Computed values

wurtzite Al0.67Sc0.33N with Be on 12.5% of the cation sites and compensating vacancies on 4.17% of the N sites, stress-free, one quasi-random Al26Sc16Be6N46 cell | DFT-PBEsol (remark: the same calculation in r2SCAN+rVV10 missed its lab check) | squared thickness-mode coupling factor k_t² 28.5 %
the reaction Ti(N(CH3)2)(NH)* → Ti(HN(CH3)2)N* on N/Ti-terminated TiN(100) | optB88-vdW//rev-vdW-DF2 (remark: the same calculation in rev-vdW-DF2 missed its lab check) | forward activation barrier from the adsorbed reactant 2.14 eV
(11-20)-cut slab of B4 (wurtzite, P63mc) AlN with 3 cationic layers and vacuum on both sides, unpassivated | r2SCAN+rVV10 (remark: not checked against measurements; the k-mesh can miss a band edge) | depth of the bulk conduction band minimum below the mean vacuum level of the two faces 1.06 eV
amorphous SiO2 with 4.1 F atoms/nm², surface O atom (bonded to Si, and to Al of the adsorbate; 0.4 Å below the adsorbate-free surface's top heavy atom) beside reacted AlMe3 (split into C2H6Al (on F and O) and CH3 (on Si)), 0.69 nm⁻² coverage | r2SCAN+rVV10 (remark: one small patch, and a learned potential made the glass; the surface is metastable, as it has a lower form; other products may be lower) | r(O-Si) 1.57 Å | substrate–adsorbate bond distance d(O–Al) 1.73 Å